Simulation summary

compound & symmetry & case & method & remark & result \\
\hline
tetragonal Ti1 W7 & P4/mmm & - & DFT-r2SCAN & - & density of states within about 0.4 eV of the Fermi level 0.409 states/eV per atom \\
Ti5MoN6 & I4/mmm & - & vdW-DF-C09 & - & density of states within about 0.4 eV of the Fermi level 0.782 states/eV per atom \\
L12 Pt$_3$Al & - & point defect Ga$_\text{Pt}$, 1 in every 24 substituted & DFT-PBEsol & - & density of states within about 0.4 eV of the Fermi level 0.471 states/eV per atom \\
hexagonal Al1 Pt1 Zr1 & P$\bar{6}$2c & - & r²SCAN+SOC & doubtful: the average over energy may be far from the value at the Fermi level itself, and can even change the other way & density of states within about 0.4 eV of the Fermi level 0.403 states/eV per atom \\
tetragonal Au2 Pd9 Zn1 & P4/mmm & - & r²SCAN+D3(BJ)-ATM & - & density of states within about 0.4 eV of the Fermi level 0.995 states/eV per atom \\
trigonal Al9 Cu2 Pt4 & P3m1 & - & DFT-HSE06 & - & density of states within about 0.4 eV of the Fermi level 0.166 states/eV per atom \\
orthorhombic Pt$_3$Si & - & - & AM05 & - & density of states within about 0.4 eV of the Fermi level 0.326 states/eV per atom \\
S2 Ta1 & - & point defect N$_\text{S}$ in a sheet, 12.5% N doping & LDA (VWN) & - & density of states within about 0.4 eV of the Fermi level 0.409 states/eV per atom \\
cubic Nb3 Te1 & Pm$\bar{3}$n & - & rMS-RPBEl & - & density of states within about 0.4 eV of the Fermi level 0.530 states/eV per atom \\
Sr2Au3Ga & Pmm2 & neutral Au-on-Ga antisite, 24-atom cell & mBEEF & - & density of states within about 0.4 eV of the Fermi level 0.480 states/eV per atom \\
monoclinic WP$_2$ & - & point defect Bi$_\text{P}$ (6-fold site), 1 in every 24 substituted & DFT-r2SCAN & - & density of states within about 0.4 eV of the Fermi level 0.321 states/eV per atom \\
LiMgRh2Zn2 & P1 & - & r²SCAN+SOC & - & density of states within about 0.4 eV of the Fermi level 0.368 states/eV per atom \\
Cs2WOBr2Cl3 & Fmm2 & - & DFT-PBEsol & doubtful: the average over energy may be far from the value at the Fermi level itself, and can even change the other way & density of states within about 0.4 eV of the Fermi level 0.278 states/eV per atom \\
trigonal Ge6 Ni6 Zr1 & P$\bar{3}$1m & point defect Ga$_\text{Ge}$ (site 2 of 3), 1 in every 18 substituted & DFT (LDA) & - & density of states within about 0.4 eV of the Fermi level 0.646 states/eV per atom \\
monoclinic C1 N3 Ti6 V2 & Cm & - & DFT-PBEsol & - & density of states within about 0.4 eV of the Fermi level 0.630 states/eV per atom; shear modulus (Hill average) 100.4 GPa; Young's modulus (Hill average) 256.8 GPa; Poisson's ratio (Hill average) 0.279 \\
monoclinic ordered Hf$_{0.2}$Zr$_{0.8}$C & C2/m & neutral point defect V$_\text{Zr}$ (site 2 of 2), 30-atom supercell & DFT-PBEsol & - & density of states within about 0.4 eV of the Fermi level 0.330 states/eV per atom \\
La2GaAl7 & P4mm & neutral Al vacancy (site 3 of 5), 30-atom cell & r²SCAN+D3(BJ)-ATM & doubtful: the average over energy may be far from the value at the Fermi level itself, and can even change the other way & density of states within about 0.4 eV of the Fermi level 0.424 states/eV per atom \\
monoclinic Au1 Pt2 Zn1 & C2/c & - & SG4 & - & density of states within about 0.4 eV of the Fermi level 0.510 states/eV per atom; energy of mixing from PtZn and PtAu in the Pmmn structure -21.90 meV/atom \\
AlB2-type NbB$_2$ & P6/mmm & - & DFT-r2SCAN & - & density of states within about 0.4 eV of the Fermi level 0.314 states/eV per atom \\
hexagonal P3 V5 & P6$_3$/mcm & neutral point defect v$_\text{V}$ (15-fold site), 32-atom supercell & r²SCAN+D3(BJ) & - & density of states within about 0.4 eV of the Fermi level 0.788 states/eV per atom \\
Cu2TiTe3 & - & sheet & PBEsol+SOC & - & density of states within about 0.4 eV of the Fermi level 0.324 states/eV per atom \\
tetragonal Ca1 La2 Zn3 & P4/mmm & neutral point defect V$_\text{Zn}$ (next to 8 La), 24-atom supercell & DFT-HSE06 & - & density of states within about 0.4 eV of the Fermi level 0.711 states/eV per atom \\
cubic S1 Te1 W1 & F$\bar{4}$3m & - & vdW-DF2 & - & density of states within about 0.4 eV of the Fermi level 0.676 states/eV per atom \\
rhombohedral Co1 Ir1 Zr2 & R$\bar{3}$m & neutral point defect Co$_\text{Zr}$, 32-atom supercell & DFT-r2SCAN & - & density of states within about 0.4 eV of the Fermi level 0.508 states/eV per atom; spin polarisation near the Fermi level -4.80 %; net spin moment of the cell 2.72 μB; largest spin moment on one atom 2.230 μB \\